An O atom (neighbours Ga at 1.80 Å (which has 4 O), Zn at 1.94 Å (4 O), In at 2.22 Å (6 O); 2.55 Å from the defect) at an O vacancy holding two H (charge +1; as two H on metals; the missing O was bonded to 2 In, 1 Ga and 1 Zn; nearest metals Ga at 1.7 Å, Zn at 2.0 Å, In at 2.6 Å, In at 2.9 Å and Ga at 3.1 Å) in amorphous InGaZnO4 of low density (5.53 g/cm³) was studied in HSE06 on r2SCAN geometries (remark: a learned potential made the glass; the structure isn't a minimum in HSE06; this form is never the stable one in HSE06), where its s-channel spin population in the atom's projector augmented-wave sphere equals 0.002 electrons and its p-projected spin density integrated over the atomic PAW sphere equals 0.036 electrons.